Compound; Space group; Theory; Enthalpy of mixing ΔH_mix from the P4mm end members ZrVCu2Ga4 and ZrVAg2Ga4 [meV/atom]
orthorhombic Ga4AgCuVZr; Pmm2; MACE-MPA-0 (machine-learned potential); 11.83